DFT results

Q: What does r2SCAN with hybrid band edges give for a-Sc0.8Hf0.2O1.37N0.15 in contact with GaN (remark: a learned potential made the glass)?
A: The valence band offset (barrier for holes from the semiconductor into the insulator) is 0.243 eV.

Task: estimate the r2SCAN+rVV10 with HSE06 band edges result for Fm-3m NiSi2(110) on Cmc21 Bi2SiO5(100) (remark: this method failed a lab check: a barrier's change between two metals on one substrate).
Answer: Schottky barrier Φp 2.99 eV